Formula	Theory	Remark	Interface separation energy [J/m²]
Pd2Si (10-10) deposited on YVO4 (100)	r²SCAN+rVV10	this method failed a lab check: work of separation	1.11